* Nb6Al7 [R-3m]: PBEsol volume 16 Å³ per atom